Simulation summary

Compound	Symmetry	Functional	Shear modulus (Hill average) [GPa]	Young's modulus (Hill average) [GPa]	Elastic constant C11 [GPa]	Elastic constant C12 [GPa]	Elastic constant C13 [GPa]	Elastic constant C33 [GPa]
CGe2Si3	P3m1, No. 156	PET-OMat-S (machine-learned potential)	52.89	132.3	146.0	52.61	48.17	217.2
Co2NiAl6	P-3m1	PET-OMat-S (machine-learned potential)	42.67	113.6	168.7	83.24	84.56	166.3